| formula | space group | case | theory | calculated E_g [eV] |
|---|---|---|---|---|
| NbV4Mn5(101) surface | P4/mmm | 8.5 Å thick film | HSE06 hybrid DFT | 0.00 |